Simulation summary

the RPA on the rivals' mixture (on r2SCAN's orbitals) gives AlGeN3Zn [C222] a ΔE_RPA relative to the competing phase mixture of 42 meV per atom.
the RPA on the rivals' mixture (on r2SCAN's orbitals) gives TaIr2B2 [Cc] a ΔE_RPA relative to the competing phase mixture of 51 meV per atom.
the RPA on the rivals' mixture (on r2SCAN's orbitals) gives ordered Zr0.5Ti0.5O2 [I4_1/amd] a ΔE_RPA relative to the competing phase mixture of 114 meV per atom.
the RPA on the rivals' mixture (on r2SCAN's orbitals) predicts that AlO6TaTi [P4_2nm] has a ΔE_RPA relative to the competing phase mixture of 20 meV per atom.
the RPA on the rivals' mixture (on r2SCAN's orbitals) gives CaC2 (calcium carbide) [Cmcm] a ΔE_RPA relative to the competing phase mixture of 203 meV per atom.
the RPA on the rivals' mixture (on r2SCAN's orbitals) gives MgSb2Te4 [R-3m] a ΔE_RPA relative to the competing phase mixture of 21 meV per atom.
the RPA on the rivals' mixture (on r2SCAN's orbitals) gives Ag3InZn3 [I4mm] a ΔE_RPA relative to the competing phase mixture of 27 meV per atom.